## BaBeNH [Pmc2_1]
PBE0 results
computed smallest direct gap: 1.70 eV
ρ_calc: 4.21 g/cc

## LiThAsTe [R3m]
hybrid DFT (HSE06) results
computed smallest direct gap: 2.24 eV

## RbFe2F7 [P-62m]
r2SCAN+U results
computed smallest direct gap: 3.10 eV

## Cs3AuO [Pm-3m]
hybrid DFT (HSE06) results
computed smallest direct gap: 0.89 eV

## Fe2Mo4O15 [P-6]
r2SCAN+U results
computed smallest direct gap: 2.83 eV

## Rb2HfF6 [P-3m1]
hybrid DFT (HSE06) results
computed smallest direct gap: 9.54 eV

## Ca4OCl6 [P6_3mc]
r2SCAN+rVV10 results
computed smallest direct gap: 6.10 eV

## LaMn3Cr4O12 [P1]
r2SCAN+U results
computed smallest direct gap: 0.95 eV

## Hf2NbO5N [Pc]
hybrid DFT (HSE06) results
computed smallest direct gap: 4.21 eV
ρ_calc: 8.95 g/cc
formation energy ΔE_cp relative to the most competing phases: 84 meV per atom

## Cs2PbTa2O7 [R-3m]
hybrid DFT (HSE06) results
computed smallest direct gap: 5.12 eV

## Rb2NiMnCl6 [P4/mmm]
r2SCAN+U+rVV10 results
computed smallest direct gap: 2.83 eV

## KNaO [P-1]
DFT (r2SCAN) results
computed smallest direct gap: 2.09 eV

## POIBr2 [P-1]
hybrid DFT (HSE06) results
computed smallest direct gap: 3.78 eV

## CsInSn2Br6 [Pmn2_1]
hybrid DFT (HSE06) results
computed smallest direct gap: 2.55 eV

## NaCuS [Pnma]
hybrid DFT (HSE06) results
computed smallest direct gap: 2.72 eV
ρ_calc: 2.85 g/cc

## Ba7Gd2O10 [R-3m]
hybrid DFT (HSE06) results
computed smallest direct gap: 3.38 eV
ρ_calc: 6.55 g/cc